Simulation summary

rev-vdW-DF2 predicts that the reaction CH3CHCHCH2* → CH2CHCHCH2* + H* on Rh(100) (remark: this method missed its lab check) has an activation energy (Ea) relative to the adsorbed reactant state of 0.28 eV. rev-vdW-DF2 gives MoO₂Br₂* dissociation into MoOBr₂* and O* on Si-terminated Mo₃Si(110) with 5.9 preadsorbed I atoms per nm² (1.35 nm² cell) (remark: this method missed its lab check on clean surfaces' barriers; the layer rearranges into a higher form than its reference, and a lower one may exist) an activation energy (Ea) relative to the adsorbed reactant state of 0.40 eV, a transition-state energy relative to the gas-phase reactant of -0.30 eV and a ΔETS relative to the clean surface (gas-phase reference for both) of 2.31 eV.